Simulation summary

Si<sub>2</sub>H<sub>6</sub> adsorbed on OH-terminated amorphous SiO<sub>2</sub> (4.1 OH nm⁻²) (coverage 0.69 per nm², intact) was studied in r2SCAN+rVV10 (remark: one small patch, and a learned potential made the glass; the surface is metastable, as it has a lower form), where its VL shift upon adsorption equals -0.01 eV.
Within r2SCAN+rVV10, C<sub>2</sub>H<sub>2</sub>-adsorbed hydroxylated anatase TiO<sub>2</sub> (001) surface, 4.7 terminal OH groups/nm² (coverage 0.78 per nm², intact) (remark: the real surface's reconstruction is left out) is found to have a VL shift upon adsorption of -0.13 eV.
the RuO<sub>4</sub>/Si(100) adsorption system, bare p(2×2) substrate with buckled dimers (coverage 0.85 per nm², reacted: 4 of its O on 1 Si, inserted into a surface bond, and in the surface 1 Si-Si bond opened) was studied in r2SCAN+rVV10, where its VL shift upon adsorption equals 0.77 eV and its absolute Hirshfeld spin moment of the adsorbate equals 1.89 μ_B.
Si<sub>2</sub>H<sub>6</sub> on β-Si<sub>3</sub>N<sub>4</sub>(0001) with surface coverages of 6.0 OH/nm² and 6.0 NH/nm² (coverage 0.67 per nm², intact) was studied in r2SCAN+rVV10 (remark: the surface is metastable, as it has a lower form), where its VL shift upon adsorption equals -0.12 eV.
Within r2SCAN+rVV10, Si<sub>2</sub>H<sub>6</sub> adsorbed on OH-terminated amorphous HfO<sub>2</sub> (6.7 OH nm⁻²) (coverage 0.84 per nm², intact) (remark: one small patch, and a learned potential made the glass) is found to have a VL shift upon adsorption of -0.07 eV.